Computed values

## Sc3SiSe2 (space group C2/c, no. 15)
r2SCAN results
density of states within about 0.4 eV of the Fermi level: 0.333 states/eV per atom

## Hf2Ta2Se7Te (space group Pm)
rev-vdW-DF2 results
density of states within about 0.4 eV of the Fermi level: 0.400 states/eV per atom

## Ti2Mo8AlNi (space group P-1, no. 2), at p = 9 GPa
HISS results
density of states within about 0.4 eV of the Fermi level: 0.638 states/eV per atom

## HfZrIn6 (space group P4/nmm, no. 129)
r2SCAN results
density of states within about 0.4 eV of the Fermi level: 0.291 states/eV per atom